DFT results

r2SCAN predicts that VMn4Co14 (P-1) has a modulus of rigidity of 107 GPa and an elastic modulus (E) of 269 GPa.